Simulation summary

Calculations on Ge$_{2}$SiSn in #6 with DFT-LDA (remark: doubtful: it includes the strain energy of another functional's geometry) yield an energy of mixing from SnGe3 and SnSi3 in the R3m structure of 3.502 meV/atom.